α-cristobalite SiO2(101) surface with 4.9 single silanol groups per nm², band of the O-H stretch of hydrogen-bonded OH bonded to Si (the lower in wavenumber of 2 such; one mode per cell) at the reacting site after the step O-H* + SiMe3(OEt) → O-SiMe2(OEt)* + CH4, 1.6 nm² cell by rev-vdW-DF2 (remark: such values missed their lab check in r2SCAN+rVV10; the product may have lower forms) → harmonic wavenumber 3298 cm-1